When Ag3BiTe3 in R-3 is calculated with r2SCAN+rVV10, the electrons per atom (filled shells, Ag 4d) is 9.9, the band centre from the valence band top (filled shells, Ag 4d) is -4.11 eV, the electrons per atom (filled shells, Bi 6s) is 2.0, the band centre from the valence band top (filled shells, Bi 6s) is -10.85 eV, the electrons per atom (filled shells, Bi 6p) is 2.6 and the electrons per atom (filled shells, Te 5s) is 1.9.